| Crystal | Symmetry | Theory | Energy of mixing from Ca5N2Se2 and Ca5N2S2 in the C2/m structure [meV/atom] |
|---|---|---|---|
| Ca₅N₂SeS | Cm, #8 | SevenNet-0 (machine-learned potential) | 1.398 |